- amorphous InGaZnO4, In atom (bonded to 5 O; 2.91 Å from the defect) at interstitial H (charge -1; as a hydroxyl; nearest metals Zn at 2.4 Å, Ga at 2.6 Å, In at 2.6 Å, In at 2.9 Å and Zn at 3.2 Å): HSE06 on r2SCAN geometries (remark: such values missed their lab check, which had only other elements; a learned potential made the glass; it may ionize in a larger cell; metals trap two of the electrons, and in HSE06 such forms are almost never as stable as charge +1; includes a lasting rearrangement of the glass) ¹¹⁵In quadrupole coupling C_Q (eQV_zz/h) 269 MHz